First-principles data

Within DFT-PBEsol, Hg substituting for Tl in Tl3TaS4 [I-43m] (1 in 12) is found to have a total magnetization of the cell of 1 μ_B and a maximum local spin moment of 0.251 μ_B.
Within DFT-PBEsol, substitutional vanadium on the titanium site (next to 8 Rh and 4 Ti) in Ti3IrRh2 [P4/mmm] (1 in 12) (remark: doubtful) is found to have a total magnetization of the cell of 1.339 μ_B.
Within r2SCAN+D3(BJ)-ATM, substitutional arsenic on the sulfur site (AsS) in KAuCdS2 [P2/c] (1 in 12) is found to have a total magnetization of the cell of 1 μ_B and a maximum local spin moment of 0.308 μ_B.
Within hybrid DFT (HSE06), substitutional beryllium on the gallium site (BeGa) (site 2 of 2) in monoclinic gallium(III) sulfide (1 in 12) (remark: doubtful) is found to have a total magnetization of the cell of 1 μ_B.
A neutral missing cadmium atom (VCd) in ilmenite cadmium metastannate [R-3] (40-atom cell) was studied in DFT-PBEsol, where its total magnetization of the cell equals 2 μ_B and its maximum local spin moment equals 0.159 μ_B.
Substitutional calcium on the lanthanum site (CaLa) in Sr2LaTaO6 [P2_1/c] (1 in 4) was studied in DFT (r2SCAN), where its total magnetization of the cell equals 1 μ_B and its maximum local spin moment equals 0.133 μ_B.
Within SOGGA, a neutral N vacancy in CdHgC4N4S4 [P1] (28-atom cell) is found to have a total magnetization of the cell of 0.999 μ_B and a maximum local spin moment of 0.241 μ_B.
Within mTASK, a neutral Pd vacancy in Rb2PdSSe [Imm2] (35-atom cell) (remark: doubtful: the run may have ended in a false, metastable or unconverged electronic or spin state) is found to have a total magnetization of the cell of 2 μ_B.
Substitutional calcium on the indium site (CaIn) in rh-indium(III) oxide (1 in 16) was studied in DFT (LDA), where its total magnetization of the cell equals 1 μ_B and its maximum local spin moment equals 0.070 μ_B.
Within HSE12s, F substituting for O (site 3 of 12) in Sr3LaTa2Fe2O12 [P1] (4.17% F) is found to have a total magnetization of the cell of 17 μ_B and a maximum local spin moment of 4.310 μ_B.
Within DFT (LDA), substitutional carbon on the oxygen site (CO) (site 2 of 4) in CaAl2O4 (monocalcium aluminate) [P2_1/m] (1 in 32) is found to have a total magnetization of the cell of 2 μ_B and a maximum local spin moment of 0.710 μ_B.
A neutral missing bromine atom (VBr) (site 2 of 2) in AgMnBr3 [C2/m] (30-atom cell) was studied in DFT-PBEsol, where its total magnetization of the cell equals 29 μ_B and its maximum local spin moment equals 4.446 μ_B.
Within DFT-PBEsol, P substituting for O (4-fold site) in Sr3Sc2O5Te [P4/mmm] (5% P) (remark: doubtful: the cell isn't fully relaxed) is found to have a total magnetization of the cell of 0.098 μ_B and a maximum local spin moment of 0.030 μ_B.
Within WC, a neutral missing lanthanum atom (VLa) in LaYO3 (lanthanum yttrium oxide) [P3m1] (30-atom cell) is found to have a total magnetization of the cell of 3 μ_B and a maximum local spin moment of 0.279 μ_B.
Within TPSS, substitutional zirconium on the scandium site (ZrSc) (site 2 of 2) in Sc2InAl2N5 [I4mm] (1 in 10) (remark: doubtful) is found to have a total magnetization of the cell of 0.333 μ_B and a maximum local spin moment of 0.051 μ_B.
Substitutional selenium on the silver site (SeAg) in tetragonal silver indium sulfide (1 in 8) was studied in DFT (r2SCAN), where its total magnetization of the cell equals 1 μ_B and its maximum local spin moment equals 0.412 μ_B.